| formula | symmetry | system | theory | remark | result |
|---|---|---|---|---|---|
| W2IrPt | P2/m | 4 + 4 superlattice | SevenNet-0 (machine-learned potential) | - | formation energy -0.38 eV atom⁻¹ |
| Ga2ZnLaGe | I4mm, no. 107 | - | PBEsol | - | DOS within ~0.4 eV of E_F 0.377 states/eV per atom |
| Ta2YLaO8 | Cm, no. 8 | 1 + 1 superlattice | HSE06 | - | ρ 7.396 g/cm3; average nearest-neighbour interatomic distance 2.005 angstrom; a-axis length 14.98 angstrom; cell length b 3.899 angstrom; lattice constant c 5.519 angstrom; β angle of the conventional unit cell 91.06 deg |
| ordered YSi1.5Ge1.5 | C2/m, no. 12 | 2 + 2 superlattice | MACE-MPA-0 (machine-learned potential) | - | B_0 67 GPa |
| CuZr4P | P4/mcc, no. 124 | - | LDA | doubtful: it includes the strain energy of another functional's geometry | formation energy -0.60 eV atom⁻¹ |
| RuPS | P21/c | - | SevenNet-l3i5 (machine-learned potential) | - | volume per atom 15.2 A^3/atom |
| GaNiPdHf | F-43m, no. 216 | - | HSE06 | - | DOS within ~0.4 eV of E_F 0.441 states/eV per atom |
| ordered Ta0.5Nb0.5S2 | P-3m1, no. 164 | 2 + 2 superlattice | rVV10 | - | DOS within ~0.4 eV of E_F 0.692 states/eV per atom; VRH shear modulus G 31.03 GPa; VRH Young's modulus 77.89 GPa; Voigt-Reuss-Hill Poisson ratio ν_VRH 0.255 |
| Ga2Al2Co3Mn | P4/mmm, no. 123 | 4 + 4 superlattice | PET-OMat-S (machine-learned potential) | - | volume per atom 12.1 A^3/atom |
| PtNiMo2 | Pmm2, no. 25 | 1 + 1 superlattice | r2SCAN | - | volume per atom 14.1 A^3/atom |
| CsTlNiSe2 | Imm2 | - | WC | doubtful: it includes the strain energy of another functional's geometry | formation energy -0.52 eV atom⁻¹ |
| SnAg2Cu2Sc | Imm2, no. 44 | 1 + 1 superlattice | PET-OMat-S (machine-learned potential) | - | volume per atom 17.5 A^3/atom |
| GaAgSeS | P-4m2, no. 115 | 2 + 2 superlattice | SevenNet-0+D3(BJ) (machine-learned potential) | - | B_0 60 GPa |
| Ir4SiGe | P21/c | 2 + 2 superlattice | r2SCAN | - | DOS within ~0.4 eV of E_F 0.482 states/eV per atom |
| MgZnSi | Pmmn | 2 + 2 superlattice | PBEsol | - | formation energy 0.01 eV atom⁻¹ |
| CrFeNi8 | P4/n | 2 + 2 superlattice | r2SCAN | - | volume per atom 10.9 A^3/atom |